Compound	Space group	Case	Functional	Remark	Result
Si$_2$W	I4/mmm, No. 139	hydrogen trapped by the silicon vacancy, H coordinated by 1 W and 4 Si	r2SCAN+rVV10 on rescaled r2SCAN geometries	not checked against measurements	binding energy of interstitial hydrogen to the vacancy excluding ZPE (positive for attraction) 1.78 eV; H–vacancy binding energy (relative to interstitial H, positive for attraction, with r2SCAN ZPE correction) 1.84 eV
reaction Mo(CH2CHCH2)Cp(CO)2* → MoCp(CO)2* + CH2CHCH2* on Mo(321) precovered with 1.8 CH2CHCH2 per nm²	-	1.67 nm² surface supercell	harmonic transition-state theory on RPBE//rev-vdW-DF2	the barrier may be far too high, as the path may not begin at the reactant's lowest pose; the layer rearranges into a higher form than its reference, and a lower one may exist; the search may have missed a lower arrangement of the layer; the saddle is mainly another motion than the bond's breaking; may be too fast, as any rise to the separated fragments isn't counted	log10(s$_r$) at 300 °C, with s$_r$ the reactive sticking coefficient without blocking by the layer -1.5
substitutional indium on an tantalum site in a-Ni$_{50}$Ta$_{50}$	-	averaged over sites	PBEsol on r2SCAN geometries	the same calculation in r2SCAN missed its lab check; a learned potential made the glass; only 2 sites gave a value; sites were chosen for an easy hop of the host's atom	difference in vacancy-mediated diffusion activation energy from Ta self-diffusion, taken as barrier difference less vacancy binding energy -0.61 eV
decomposition of adsorbed Ir(cyclo[CCHCHCHCH])(CO)$_2$ to adsorbed Ir(CO)$_2$ and adsorbed cyclo[CCHCHCHCH] on the Al/Ir termination of IrAl(110)	-	-	harmonic transition-state theory on optB88-vdW//rev-vdW-DF2	the same calculation in rev-vdW-DF2 missed its lab check on barriers; an adsorbate's ring lies on the surface, and has nearly left its metal	log10(k$_f$/s⁻¹) at 200 °C 3.7; log10(k$_f$/s⁻¹) at 300 °C 5.4; log10(k$_f$/s⁻¹) at 400 °C 6.6
pristine cobalt (0001) substrate	-	Cl atom (bonded to 3 Co of the surface; one of 2 alike) of reacted SOCl2 (split into S (on Co), O (on Co) and 2 × Cl (on Co)), adsorbed at an areal density of 1.19/nm²	r2SCAN ΔSCF on r2SCAN+rVV10 geometries	not checked against measurements; other products may be lower	ΔBE(Cl 2p3/2) vs. Cl bonded to S in SOCl$_2$(g) (adsorbate-free surface work function Φ added) -2.81 eV; Cl 2p3/2 BE shift, initial-state part (adsorbate-free surface WF added, reference: Cl bonded to S in gas-phase SOCl$_2$) -0.02 eV; electronic relaxation part of the work-function-corrected chlorine 2p3/2 XPS shift vs. Cl attached to S in SOCl$_2$ vapour (Φ of the adsorbate-free surface added) -2.79 eV
reaction SiH3Cl* → SiH2Cl* + H* on Si-terminated IrSi(011) (axes b < a < c) precovered with 2.5 CH2CHCH2 per nm²	-	1.57 nm² surface supercell	r2SCAN+rVV10//rev-vdW-DF2	the same calculation in rev-vdW-DF2 missed its lab check on clean surfaces' barriers; the layer rearranges into a higher form than its reference, and a lower one may exist; DFT didn't follow the whole path	energy barrier for the surface reaction from the adsorbed initial state 0.26 eV; E$_a$,rev (from separately adsorbed products) 2.73 eV; apparent activation barrier, referenced to the gas-phase reactant -0.06 eV; coverage-induced shift of the transition-state energy from its clean-surface value, both relative to the gas phase 0.43 eV
Ti2CN	I41/amd	Sn migration by the vacancy mechanism, an ordered alloy, on Ti's site, paired with a vacancy of Ti	PBEsol on r2SCAN geometries	the same calculation in r2SCAN missed its lab check	activation energy of diffusion at a fixed vacancy concentration 4.14 eV
bare (111) face of Cu$_2$O	-	surface O atom (bonded to 3 Cu, and to Si of the adsorbate; level with the adsorbate-free surface's top heavy atom) beside reacted SiMe3Cl (split into C3H9Si (on Cu and O) and Cl (on Cu)), adsorbed at an areal density of 0.81/nm²	PBEsol ΔSCF on r2SCAN+rVV10 geometries	its lab check passed, but had no case like this; another termination may be more stable; the surface is metastable, as it has a lower form; includes a rearrangement of the slab; other products may be lower	BE(O 1s) relative to E$_{vac}$ of the surface prior to adsorption (single-line experimental calibration) 537.09 eV; O 1s binding energy shift relative to the substrate peak 1.08 eV
Zr(NH$_2$)$_2$F$_2$ + NH$_3$ → Zr(NH$_2$)$_3$F + HF (gas-phase protonolysis)	-	-	PW6B95-D3(BJ)//ωB97X-D3(BJ)	the same calculation in ωB97M-V missed its lab check on transition metals' reaction enthalpies	enthalpy change of the reaction at 298 K 116.8 kJ/mol
Si$_{32}$C$_{16}$O$_{48}$H$_{32}$ model of organosilicate glass (SiCOH) in which one bridge in four is CH$_2$	-	reaction Si-O + H2S → Si-SH + H-O of one molecule with one Si-O bond, attack on Si bonded to 3 O and 1 C, cleaving one 1.64 Å bond to O that bridges 2 Si at 135°, site chosen for low TS energy	rev-vdW-DF2 on r2SCAN+rVV10 geometries	the same calculation in r2SCAN+rVV10 missed its lab check on reaction energies; the glass is a bond-switching model	Δ$_r$E relative to the infinitely separated molecule and glass, negative if exoergic 0.64 eV
rutile GeO$_2$	-	defect pair of an arsenic-for-germanium substitution and the germanium vacancy, spin-1/2 center with charge -2 and roughly C1 symmetry	DD-PBE0 on HSE06 geometries	-	combined contribution of all arsenic atoms to the net spin magnetisation 0.00 electrons; combined contribution of all germanium atoms to the net spin magnetisation -0.02 electrons; combined contribution of all oxygen atoms to the net spin magnetisation 1.02 electrons
w-ZnO(0001) capacitor (Ta(110) electrodes, shorted, V = 0)	-	8 cation planes, bcc Ta electrodes pseudomorphically strained to the film, single domain	RPBE on r2SCAN+rVV10 geometries	the same calculation in HSE06 missed its lab check; an electrode reconstructed; an interface reacted; a band edge is near the Fermi level in r2SCAN+rVV10, so carriers may spill into the film	n-type SBH (polarization away from the interface) -0.98 eV; n-type Schottky barrier with polarisation pointing towards the interface -0.42 eV; p-type Schottky barrier with polarisation pointing away from the interface 1.88 eV; hole barrier height for polarization directed toward the interface 1.33 eV